DFT results

Q: What does HSE06 give for Ca3La3As2PS3 (Cm) (on the lattice of Ca3Y3As2PS3)?
A: The mean NN distance is 2.843 angstrom and the average nearest-neighbor distance at the 6-coordinate La site is 2.903 angstrom.

Q: What does r²SCAN+rVV10 give for C8H7BrO2Ru (P-1)?
A: The enthalpy of formation is -0.30 eV atom⁻¹.

Task: estimate the TASK result for BaSrO4 (C2/m, No. 12).
Answer: median energy of optical transitions 11.94 eV

Task: estimate the PET-MAD-S 1.6 (machine-learned potential) result for Sn2LaPt (Cmcm, No. 63) (remark: without LO-TO splitting).
Answer: highest phonon wavenumber at q = 0 (without LO–TO splitting) 156 1/cm

Q: What does evGW0@r²SCAN give for CH3SiNO (Pnma, No. 62)?
A: The calculated E_g (direct) is 9.265 eV.

Q: What does vdW-DF-cx give for La4AgPdSn8 (Cm, No. 8) (remark: doubtful: it includes the strain energy of another functional's geometry)?
A: The enthalpy of formation is -0.67 eV atom⁻¹.

Q: What does optPBE-vdW give for TiWCo5RuAl4 (Pmmm, No. 47)?
A: The D(E) averaged from about 0.4 eV below to about 0.4 eV above E_F is 0.574 states/eV per atom, the spin polarisation in the vicinity of the Fermi level is 15.99 % and the largest single-site spin moment (m_max) is 0.653 μ_B.

Q: What does r2SCAN give for Sn2Cd3Se2Te3 (R-3m)?
A: The atomic volume is 27.6 A^3/atom.